First-principles data

r²SCAN predicts that orthorhombic EuAg (Pnma) (remark: metallic, and in good metals electrons carry most of the heat) has a ratio of bulk to shear moduli (K/G) of 2.35, a longitudinal wave velocity of 2.75 km/s, a sound velocity v_T (shear mode) of 1.43 km/s, an average elastic wave velocity v_m of 1.61 km/s, a T_Debye of 156 K and a minimal lattice thermal conductivity (k_min) of 0.33 W/m-K.
r2SCAN+rVV10 gives monoclinic NbVSe4 (P2/m) (remark: metallic, and in good metals electrons carry most of the heat) a ratio of bulk to shear moduli (K/G) of 1.77, a longitudinal wave velocity of 3.34 km/s, a sound velocity v_T (shear mode) of 1.89 km/s, an average elastic wave velocity v_m of 2.11 km/s, a T_Debye of 224 K and a minimal lattice thermal conductivity (k_min) of 0.50 W/m-K.
r²SCAN predicts that monoclinic Pd3AgZn (C2/m) (remark: metallic, and in good metals electrons carry most of the heat) has a ratio of bulk to shear moduli (K/G) of 3.58, a longitudinal wave velocity of 4.37 km/s, a sound velocity v_T (shear mode) of 1.97 km/s, an average elastic wave velocity v_m of 2.22 km/s, a T_Debye of 268 K and a minimal lattice thermal conductivity (k_min) of 0.76 W/m-K.
r²SCAN gives orthorhombic MnRhIrPt (Pmmm) (remark: metallic, and in good metals electrons carry most of the heat) a ratio of bulk to shear moduli (K/G) of 1.85, a longitudinal wave velocity of 5.14 km/s, a sound velocity v_T (shear mode) of 2.88 km/s, an average elastic wave velocity v_m of 3.21 km/s, a T_Debye of 395 K and a minimal lattice thermal conductivity (k_min) of 1.0 W/m-K.
r²SCAN predicts that Cu3MnSe2S2 (Cmm2) has a ratio of bulk to shear moduli (K/G) of 1.87, a longitudinal wave velocity of 3.85 km/s, a sound velocity v_T (shear mode) of 2.15 km/s, an average elastic wave velocity v_m of 2.40 km/s, a T_Debye of 259 K and a minimal lattice thermal conductivity (k_min) of 0.60 W/m-K.
r²SCAN gives LaY2Mg5 (I4/mmm) (remark: metallic, and in good metals electrons carry most of the heat) a ratio of bulk to shear moduli (K/G) of 1.55, a longitudinal wave velocity of 4.72 km/s, a sound velocity v_T (shear mode) of 2.78 km/s, an average elastic wave velocity v_m of 3.08 km/s, a T_Debye of 305 K and a minimal lattice thermal conductivity (k_min) of 0.63 W/m-K.
r²SCAN gives orthorhombic KMgCl3 (Pnma) a ratio of bulk to shear moduli (K/G) of 2.00, a longitudinal wave velocity of 5.01 km/s, a sound velocity v_T (shear mode) of 2.74 km/s, an average elastic wave velocity v_m of 3.06 km/s, a T_Debye of 315 K and a minimal lattice thermal conductivity (k_min) of 0.70 W/m-K.
r²SCAN predicts that orthorhombic CaEr2S4 (Pnma) has a ratio of bulk to shear moduli (K/G) of 1.95, a longitudinal wave velocity of 4.78 km/s, a sound velocity v_T (shear mode) of 2.64 km/s, an average elastic wave velocity v_m of 2.94 km/s, a T_Debye of 307 K and a minimal lattice thermal conductivity (k_min) of 0.69 W/m-K.
r²SCAN gives Sc2CoAgC (P4/mmm) (remark: metallic, and in good metals electrons carry most of the heat) a ratio of bulk to shear moduli (K/G) of 1.77, a longitudinal wave velocity of 6.14 km/s, a sound velocity v_T (shear mode) of 3.49 km/s, an average elastic wave velocity v_m of 3.88 km/s, a T_Debye of 464 K and a minimal lattice thermal conductivity (k_min) of 1.2 W/m-K.
r2SCAN+rVV10 predicts that tetragonal Ag2MgSiSe4 (I-42m) has a ratio of bulk to shear moduli (K/G) of 4.13, a longitudinal wave velocity of 3.92 km/s, a sound velocity v_T (shear mode) of 1.67 km/s, an average elastic wave velocity v_m of 1.89 km/s, a T_Debye of 193 K and a minimal lattice thermal conductivity (k_min) of 0.48 W/m-K.
r²SCAN predicts that tetragonal LaNiPdSnSb (P4/nmm) (remark: metallic, and in good metals electrons carry most of the heat) has a ratio of bulk to shear moduli (K/G) of 2.53, a longitudinal wave velocity of 4.31 km/s, a sound velocity v_T (shear mode) of 2.19 km/s, an average elastic wave velocity v_m of 2.46 km/s, a T_Debye of 264 K and a minimal lattice thermal conductivity (k_min) of 0.63 W/m-K.
r²SCAN gives monoclinic SrGa2O4 (P21/c) a ratio of bulk to shear moduli (K/G) of 2.26, a longitudinal wave velocity of 5.42 km/s, a sound velocity v_T (shear mode) of 2.86 km/s, an average elastic wave velocity v_m of 3.20 km/s, a T_Debye of 394 K and a minimal lattice thermal conductivity (k_min) of 1.1 W/m-K.
r²SCAN predicts that orthorhombic Sc2AuGa3 (Pmm2) (remark: metallic, and in good metals electrons carry most of the heat) has a ratio of bulk to shear moduli (K/G) of 1.72, a longitudinal wave velocity of 4.80 km/s, a sound velocity v_T (shear mode) of 2.75 km/s, an average elastic wave velocity v_m of 3.05 km/s, a T_Debye of 347 K and a minimal lattice thermal conductivity (k_min) of 0.84 W/m-K.
r²SCAN predicts that CrZnAl2 (I-4m2) (remark: metallic, and in good metals electrons carry most of the heat) has a ratio of bulk to shear moduli (K/G) of 1.33, a longitudinal wave velocity of 6.25 km/s, a sound velocity v_T (shear mode) of 3.83 km/s, an average elastic wave velocity v_m of 4.23 km/s, a T_Debye of 515 K and a minimal lattice thermal conductivity (k_min) of 1.3 W/m-K.
r2SCAN+U gives MnW(PO4)2 (P21/m) a ratio of bulk to shear moduli (K/G) of 1.61, a longitudinal wave velocity of 4.45 km/s, a sound velocity v_T (shear mode) of 2.59 km/s, an average elastic wave velocity v_m of 2.88 km/s, a T_Debye of 372 K and a minimal lattice thermal conductivity (k_min) of 1.0 W/m-K.
r²SCAN gives Sr2InSbO6 (P21/c) a ratio of bulk to shear moduli (K/G) of 2.02, a longitudinal wave velocity of 6.35 km/s, a sound velocity v_T (shear mode) of 3.47 km/s, an average elastic wave velocity v_m of 3.87 km/s, a T_Debye of 485 K and a minimal lattice thermal conductivity (k_min) of 1.3 W/m-K.
r2SCAN+rVV10 gives triclinic C10H14Cl2MnN2O2 (P-1) a ratio of bulk to shear moduli (K/G) of 2.30, a longitudinal wave velocity of 4.18 km/s, a sound velocity v_T (shear mode) of 2.19 km/s, an average elastic wave velocity v_m of 2.45 km/s, a T_Debye of 339 K and a minimal lattice thermal conductivity (k_min) of 1.0 W/m-K.
r2SCAN+U predicts that Co2(OH)3Cl (C2/m) has a ratio of bulk to shear moduli (K/G) of 2.36, a longitudinal wave velocity of 5.21 km/s, a sound velocity v_T (shear mode) of 2.71 km/s, an average elastic wave velocity v_m of 3.03 km/s, a T_Debye of 407 K and a minimal lattice thermal conductivity (k_min) of 1.2 W/m-K.
r²SCAN predicts that tetragonal Cu2TaGe (P4/mmm) (remark: metallic, and in good metals electrons carry most of the heat) has a ratio of bulk to shear moduli (K/G) of 2.13, a longitudinal wave velocity of 5.04 km/s, a sound velocity v_T (shear mode) of 2.71 km/s, an average elastic wave velocity v_m of 3.02 km/s, a T_Debye of 374 K and a minimal lattice thermal conductivity (k_min) of 1.0 W/m-K.
r²SCAN predicts that tetragonal MnPt2Cu (I4/mmm) (remark: metallic, and in good metals electrons carry most of the heat) has a ratio of bulk to shear moduli (K/G) of 2.46, a longitudinal wave velocity of 4.46 km/s, a sound velocity v_T (shear mode) of 2.29 km/s, an average elastic wave velocity v_m of 2.57 km/s, a T_Debye of 316 K and a minimal lattice thermal conductivity (k_min) of 0.86 W/m-K.
r²SCAN gives SrV2O6 (C2/c) a ratio of bulk to shear moduli (K/G) of 2.68, a longitudinal wave velocity of 3.83 km/s, a sound velocity v_T (shear mode) of 1.91 km/s, an average elastic wave velocity v_m of 2.15 km/s, a T_Debye of 245 K and a minimal lattice thermal conductivity (k_min) of 0.63 W/m-K.
r²SCAN gives tetragonal Ag6AlSb (P4/mmm) (remark: metallic, and in good metals electrons carry most of the heat) a ratio of bulk to shear moduli (K/G) of 3.58, a longitudinal wave velocity of 3.79 km/s, a sound velocity v_T (shear mode) of 1.71 km/s, an average elastic wave velocity v_m of 1.93 km/s, a T_Debye of 219 K and a minimal lattice thermal conductivity (k_min) of 0.58 W/m-K.
r²SCAN gives HfTa6Sn6 (P6/mmm) (remark: metallic, and in good metals electrons carry most of the heat) a ratio of bulk to shear moduli (K/G) of 1.51, a longitudinal wave velocity of 4.47 km/s, a sound velocity v_T (shear mode) of 2.65 km/s, an average elastic wave velocity v_m of 2.94 km/s, a T_Debye of 318 K and a minimal lattice thermal conductivity (k_min) of 0.72 W/m-K.
r²SCAN predicts that orthorhombic ZrGa (Cmcm) (remark: metallic, and in good metals electrons carry most of the heat) has a ratio of bulk to shear moduli (K/G) of 1.56, a longitudinal wave velocity of 5.72 km/s, a sound velocity v_T (shear mode) of 3.36 km/s, an average elastic wave velocity v_m of 3.73 km/s, a T_Debye of 414 K and a minimal lattice thermal conductivity (k_min) of 0.96 W/m-K.